Compound, Space group, experiment, Method, ΔE_f [eV atom⁻¹]
ZnLa2BaTe5, No. 140, -, r2SCAN meta-GGA, -1.60
olivine-type Mg2GeS4, -, -, r2SCAN meta-GGA, -1.17
GaS2, No. 160, -, rev-vdW-DF2, -0.25
BeV2O6, C2, -, r²SCAN+U, -2.46
TaCuAgCsTe4, No. 40, -, r2SCAN meta-GGA, -0.58
ZnCdCu4P16, No. 2, -, r²SCAN+rVV10, -0.15
AlIrOsSi3, No. 41, -, r2SCAN meta-GGA, -0.63
cinnabar CdTe, No. 152, CdTe (F-43m): formation enthalpy = -24.3 kcal/mol (298 K), HSE06+D3, -0.41
Na4C4As, No. 166, -, r2SCAN meta-GGA, -0.19
Mo2VLa2TlO12, No. 2, -, r2SCAN meta-GGA, -2.72
VHfO3, No. 33, -, r²SCAN+U, -3.12
RuN3F2, No. 12, -, r²SCAN+rVV10, -0.85